low-cristobalite SiO2 (101) facet terminated by single silanols at 4.9/nm², surface O atom (bonded to Si, and to V of the adsorbate; 0.1 Å above the adsorbate-free surface's top heavy atom) beside the adsorbed product of the step O-H* + VOCl3 → O-VOCl2* + HCl, at a coverage of 0.61/nm²; r²SCAN on r²SCAN+rVV10 geometries (remark: the product may have lower forms); Bader charge of O (ground state) -1.25 e; Bader charge of O (with the core hole, counting its charge) -0.77 e
bare α-Al2O3(0001), O atom (bonded to H and O, and to Al of the surface) of intact adsorbed H2O2, coverage 0.73 per nm²; r²SCAN on r²SCAN+rVV10 geometries (remark: less sure, as electrons probably drifted into a level that the hole pulls down); Bader charge of O (with the core hole, counting its charge) -0.55 e; adsorbate's gain of Bader electrons with the core hole (which overstates the charge transfer) 0.42
hydroxylated monoclinic HfO2(-111), with 2.3 terminal OH and 2.3 bridging OH per nm², surface O atom (bonded to H, O and Hf; donating an H bond to F; 0.2 Å below the adsorbate-free surface's top heavy atom) beside reacted XeF2 (split into Xe (on Hf) and 2 × F (on Hf)), coverage 0.76 per nm²; r²SCAN on r²SCAN+rVV10 geometries (remark: other products may be lower; less sure, as electrons probably drifted into a level that the hole pulls down); Bader charge of O (with the core hole, counting its charge) -0.48 e
InGaZnO4 in P2/m, Hf on In's site next to a vacancy of Zn, Ga and Zn ordered in rows, charge -1, on the In site with 6 O at 2.17 to 2.23 Å, atom: O with 2 Ga at 1.83 Å and 1 Zn at 2.13 Å, 2.1 Å from the defect; r²SCAN; Bader charge of O (ground state) -1.27 e; change in the Bader charge of O (from the perfect crystal) 0.03 e